First-principles data

Cl2 adsorbed on GaN(0001), with NH2 on three in four of the top Ga atoms and NH3 on the rest, coverage 0.95 per nm², intact by r2SCAN+rVV10 (remark: the slab has an unscreened polarization field) => shortest Cl(adsorbate)-N(surface) bond length 2.20 Å, shortest H···Cl hydrogen-bond distance (surface N-H donor) 2.15 Å, largest Cl-Cl bond length change, adsorbed minus free molecule 0.210 Å